DFT results

orthorhombic YAl3N4 (No. 65) was studied in vdW-DF-cx, where its E_form equals -1.51 eV/atom.
ZrTiSe4 (P2/m) was studied in LDA (remark: doubtful: it includes the strain energy of another functional's geometry), where its E_form equals -1.23 eV/atom.
Within vdW-DF-cx, monoclinic WMo3SeTe7 (No. 6) (remark: doubtful: it includes the strain energy of another functional's geometry) is found to have an E_form of -0.16 eV/atom.
rhombohedral PbSnI4 (No. 166) was studied in LDA, where its E_form equals -0.89 eV/atom.
Within PBEsol, L12 PtAu3 (No. 221) is found to have an E_form of 0.04 eV/atom.
Within PET-OMAD-S (machine-learned potential), Ta2NbC3 (P-3m1) is found to have an E_form of -0.67 eV/atom.
Within SevenNet-l3i5 (machine-learned potential), a 2D sheet of monoclinic TiSnS3Se (No. 6) (1-layer) (remark: doubtful: it includes the strain energy of another functional's geometry) is found to have an E_form of -0.79 eV/atom.
Within MACE-MPA-0+D3(BJ) (machine-learned potential), rhombohedral AlGa3SbAs3 (No. 160) is found to have an E_form of -0.27 eV/atom.
SnGeSb2Te5 (Cm) was studied in PBEsol, where its E_form equals -0.10 eV/atom.
Zn2SnSiO6 (R3) was studied in PBEsol, where its E_form equals -1.91 eV/atom.
Within PBE, cubic AlB3N4 (No. 215) is found to have an E_form of -0.96 eV/atom.
monoclinic YSc2AlN4 (No. 12) was studied in PET-OMAD-S (machine-learned potential), where its E_form equals -1.71 eV/atom.
Within PBEsol, Al2NP (R3m) is found to have an E_form of -0.70 eV/atom.
Within rVV10, L12 YIn3 (remark: doubtful: it includes the strain energy of another functional's geometry) is found to have an E_form of -0.39 eV/atom.
CuPt-ordered GaAlAs2 (No. 160) was studied in r2SCAN (remark: doubtful: it includes the strain energy of another functional's geometry), where its E_form equals -0.54 eV/atom.
rhombohedral Li2BiSbO6 (No. 146) was studied in rSCAN, where its E_form equals -1.62 eV/atom.
Within PBEsol, orthorhombic In2NAs (No. 26) is found to have an E_form of 0.01 eV/atom.
Within PBEsol, hexagonal WPb2 (No. 180) is found to have an E_form of 1.02 eV/atom.
Within PW91, monoclinic Cd10SeSTe8 (No. 6) (remark: doubtful: it includes the strain energy of another functional's geometry) is found to have an E_form of -0.46 eV/atom.
Within PBE, tetragonal CsK3Ta2Cl12 (No. 115) is found to have an E_form of -1.63 eV/atom.
Within WC, orthorhombic Pd2GeSi (No. 26) (remark: doubtful: it includes the strain energy of another functional's geometry) is found to have an E_form of -0.54 eV/atom.
BaSrZrO4 (Cmcm) was studied in PBEsol, where its E_form equals -3.21 eV/atom.
Within PBEsol, rhombohedral Zn2Ga3AlO8 (No. 166) is found to have an E_form of -2.09 eV/atom.
Mg4Zn4Te5Se3 (Pm) was studied in LDA (remark: doubtful: it includes the strain energy of another functional's geometry), where its E_form equals -0.66 eV/atom.